{"compound": "Sr2BiCoO6", "space_group": "I4/m", "method": "r²SCAN+U", "minimum Co–O interatomic distance [angstrom]": 1.90, "minimum Bi–O interatomic distance [angstrom]": 2.08, "minimum Sr–O interatomic distance [angstrom]": 2.58}
{"compound": "Ba2RhPtZn6", "space_group": "Fm-3m", "method": "r2SCAN", "minimum Rh–Zn interatomic distance [angstrom]": 2.41, "minimum Pt–Zn interatomic distance [angstrom]": 2.46, "minimum Ba–Zn interatomic distance [angstrom]": 3.45}
{"compound": "MnIrSi", "space_group": "P-62m, hexagonal", "method": "r2SCAN", "minimum Ir–Si interatomic distance [angstrom]": 2.39, "minimum Mn–Si interatomic distance [angstrom]": 2.60}
{"compound": "Y2Cu4GaAl3", "space_group": "P-4m2", "method": "r2SCAN", "minimum Cu–Al interatomic distance [angstrom]": 2.39, "minimum Cu–Ga interatomic distance [angstrom]": 2.46, "minimum Y–Cu interatomic distance [angstrom]": 3.14}
{"compound": "KLaTeS", "space_group": "R3m, rhombohedral", "method": "r²SCAN+rVV10", "minimum La–S interatomic distance [angstrom]": 2.93, "minimum La–Te interatomic distance [angstrom]": 3.21, "minimum K–S interatomic distance [angstrom]": 3.32}
{"compound": "YPdGe3", "space_group": "P2/m", "method": "r2SCAN", "minimum Pd–Ge interatomic distance [angstrom]": 2.41, "shortest Ge–Ge distance [angstrom]": 2.47, "minimum Y–Ge interatomic distance [angstrom]": 3.13}
{"compound": "Sr3CdPdO6", "space_group": "R-3c, rhombohedral", "method": "r2SCAN", "minimum Pd–O interatomic distance [angstrom]": 2.03, "minimum Cd–O interatomic distance [angstrom]": 2.34, "minimum Sr–O interatomic distance [angstrom]": 2.54}
{"compound": "Li4CrSbPo2O12", "space_group": "P1, triclinic", "method": "r2SCAN", "minimum Cr–O interatomic distance [angstrom]": 1.65, "minimum Li–O interatomic distance [angstrom]": 1.95, "minimum Sb–O interatomic distance [angstrom]": 1.95, "minimum Po–O interatomic distance [angstrom]": 1.99}
{"compound": "RhPt5Zn6", "space_group": "P2/m, monoclinic", "method": "r2SCAN", "minimum Rh–Zn interatomic distance [angstrom]": 2.61, "minimum Pt–Zn interatomic distance [angstrom]": 2.63}
{"compound": "ordered Sr3Sb0.5AsP0.5", "space_group": "P2_1/c, monoclinic", "method": "r²SCAN+rVV10", "minimum Sr–P interatomic distance [angstrom]": 2.93, "minimum Sr–As interatomic distance [angstrom]": 3.07, "minimum Sr–Sb interatomic distance [angstrom]": 3.15}
{"compound": "IrBi3", "space_group": "Im-3, cubic", "method": "r²SCAN+rVV10", "minimum Ir–Bi interatomic distance [angstrom]": 2.72}
{"compound": "Mg16RhAl12", "space_group": "R3m, rhombohedral", "method": "r2SCAN", "minimum Mg–Rh interatomic distance [angstrom]": 2.56, "shortest Al–Al distance [angstrom]": 2.61, "minimum Mg–Al interatomic distance [angstrom]": 2.85, "shortest Mg–Mg distance [angstrom]": 2.93}